{"compound": "spinel MnRh2O4", "method": "r2SCAN", "mean atomic volume [Å³ per atom]": 11.4}
{"compound": "Cu2HgO4", "space_group": "I4_1/a, #88", "method": "r²SCAN+U", "formation energy per atom [eV per atom]": -0.54}